At the WC level, Ag2Ga4As2Se3S (C2) (remark: doubtful: it includes the strain energy of another functional's geometry) shows an energy of mixing from AgGa2AsSe2 and AgGa2AsS2 in the I-4m2 structure of -0.728 meV/atom.